1. amorphous Al2O3 with 7.2 OH per nm², reaction CHO2* + H* → HCOOH at a full inhibitor layer of HCOOH (bound by HCOOH + OH* → CHO2* + H2O; 4.5 per nm²), 1.11 nm² cell: optB88-vdW//r2SCAN+rVV10 (remark: r2SCAN+rVV10 missed its lab check on layers' densities and losses; one patch of a glass that a learned potential made; other bonds change too; the slab has a lower form) kinetic barrier 1.01 eV, reaction energy before product desorption 0.90 eV, reaction energy including product desorption 1.43 eV, reaction energy for desorption of the gaseous product 0.53 eV
2. amorphous InGaZnO4 (cooled at 270 K/ps), Ga atom (bonded to 4 O; 3.44 Å from the defect) at interstitial H (charge -1; as H on metal; nearest metals Ga at 1.6 Å, Zn at 3.0 Å, In at 3.0 Å, Zn at 3.1 Å and Ga at 3.2 Å): r2SCAN meta-GGA (remark: such values missed their lab check; a learned potential made the glass; usually not the lowest form at this charge; includes a lasting rearrangement of the glass) ⁷¹Ga NMR quadrupolar coupling parameter C_Q 17.9 MHz, asymmetry η$_Q$ of the quadrupole coupling tensor 0.34
3. gadolinium- and gallium-doped Pca2_1 Hf$_{0.5}$Zr$_{0.5}$O$_2$ with the two dopants on 6.25% and 6.25% of the cation sites respectively and 3.12% of the O sites vacant for charge compensation, no applied stress, one SQS realization with cell contents Hf$_{14}$Zr$_{14}$Gd$_2$Ga$_2$O$_{62}$: r2SCAN meta-GGA (remark: not checked against measurements) a lattice parameter 5.261 Å, lattice constant b 5.079 Å, cell length c 5.093 Å
4. Si(100)-(2×1), with one H on each dimer atom, carrying the product of Si-H* + RuCpEt(CO)2 → Si-RuEt(CO)2* + CpH, H2 adsorbed, 1.18 nm² cell: transition-state theory on HSE06-D3(BJ)//r2SCAN+rVV10 (remark: not checked against measurements; includes a rearrangement of the surface) molecular desorption activation energy from the local Arrhenius slope at 250 °C 0.67 eV, 150 °C rate constant for desorption as the intact molecule, as log10(k/s⁻¹) 7.4, 250 °C rate constant for desorption as the intact molecule, as log10(k/s⁻¹) 8.9, 350 °C rate constant for desorption as the intact molecule, as log10(k/s⁻¹) 9.9, 450 °C rate constant for desorption as the intact molecule, as log10(k/s⁻¹) 10.7
5. AlN (P63mc), ordered alloy with Y on 1 of 4 Al sites, wurtzite structure, neutral Al3YN4 cell of symmetry P3m1, Y fills whole (0001) planes, in tension along [0001], other stresses relaxed: r2SCAN meta-GGA minimum Y–N distance at maximum stress among atoms that are neighbors in the unstrained crystal 2.15 Å, length of the longest original Y–N bond at the stress maximum 2.89 Å, minimum Al–N distance at maximum stress among atoms that are neighbors in the unstrained crystal 1.93 Å, length of the longest original Al–N bond at the stress maximum 2.15 Å
6. SiHCl$_2$ adsorbed on the Co/Si-terminated CoSi$_2$(110) surface: rev-vdW-DF2 shortest Si–Co bond length between adsorbate and surface 2.27 Å, d$_{min}$(Si_ads-Si_surf) 2.35 Å, shortest H–Co bond length between adsorbate and surface 1.59 Å, length of the longest Cl-Si bond within the adsorbed species 2.07 Å, d(Si–H) in the adsorbate 1.69 Å
7. Pbcn HfO$_2$ (101) slab in vacuum (7 cation layers), indices based on a 4.9 × 5.7 × 5.2 Å unit cell, bare surfaces: one-shot HSE06 on r2SCAN+rVV10 orbitals and geometries (remark: not checked against measurements; the k-mesh can miss a band edge) IE (higher-E$_{vac}$ face) 7.47 eV, depth of the valence band maximum below the lower of the two surface vacuum levels 7.16 eV, EA (higher-vacuum-level surface) 2.05 eV, χ (surface with lower E$_{vac}$) 1.74 eV, computed bandgap energy (counting any surface states) 5.4 eV
8. alpha-cristobalite SiO$_2$(101) with 4.9 surface NH$_2$ sites/nm², RuO4 adsorbed, cell footprint 1.63 nm²: transition-state theory on ωB97M-V//r2SCAN+rVV10 (remark: not checked against measurements; the slab has a lower form; the surface is metastable, as it has a lower form) 150 °C rate constant for desorption as the intact molecule, as log10(k/s⁻¹) 12.4
9. Si3N4 (P63/m), β-Si3N4-type structure, in compression along [0001], other stresses relaxed: r2SCAN meta-GGA small-strain Young's modulus 534 GPa
10. adlayer of hfac on Ru(0001), 1.59 nm² cell, hfac: hexafluoroacetylacetonate: r2SCAN+rVV10//rev-vdW-DF2 (remark: not checked against measurements) E$_{form}$ per adsorbate (average), coverage 0.6 nm⁻², gas-phase references H$_2$O, CH$_4$, HF and H$_2$ 7.88 eV, E$_{form}$ per adsorbate (average), coverage 1.3 nm⁻², gas-phase references H$_2$O, CH$_4$, HF and H$_2$ 7.88 eV, E$_{form}$ per adsorbate (average), coverage 1.9 nm⁻², gas-phase references H$_2$O, CH$_4$, HF and H$_2$ 7.92 eV, E$_{form}$ per adsorbate (average), coverage 2.5 nm⁻², gas-phase references H$_2$O, CH$_4$, HF and H$_2$ 8.39 eV, E$_{form}$ per adsorbate (average), coverage 3.1 nm⁻², gas-phase references H$_2$O, CH$_4$, HF and H$_2$ 8.82 eV
11. Mo(CO)3* fragmentation step giving Mo(CO)2* + CO* on an Mo(321) slab: RPBE//rev-vdW-DF2 (remark: this method puts whole depositions too far uphill) ΔE$_{rxn}$ (species adsorbed separately) -0.29 eV